Computed values

rhombohedral potassium hexafluoronickelate(IV) (K2NiF6) [R-3m, No. 166], temperature: 300 by r²SCAN → phonon thermal conductivity along the c axis at 300 K from r2SCAN Boltzmann transport calculations 0.65 W/(m K)
rhombohedral BeAlAsSe [R3m, No. 160], temperature: 300, grain: 20 by r2SCAN+rVV10 → phonon thermal conductivity along the c axis at 300 K from r2SCAN Boltzmann transport calculations 45.34 W/(m K)
rhombohedral BeGaBO4 [R3, No. 146], temperature: 300 by r²SCAN → phonon thermal conductivity along the c axis at 300 K from r2SCAN Boltzmann transport calculations 27.92 W/(m K), lattice heat conductivity over linear thermal expansivity (λ_lat/α) at 300 K with the r2SCAN functional 8.74 MW/m
tetragonal Ag2MgGeTe4 [I-42m, No. 121], temperature: 300 by r2SCAN+rVV10 → phonon thermal conductivity along the c axis at 300 K from r2SCAN Boltzmann transport calculations 0.68 W/(m K)